First-principles data

compound & space group & theory & remark & energy of mixing from AgInSe2 and AgInS2 in the I-42d structure [meV/atom] \\
\hline
Ag2In2Se3S & C2 & r2SCAN+D4 & doubtful: it includes the strain energy of another functional's geometry & 0.939 \\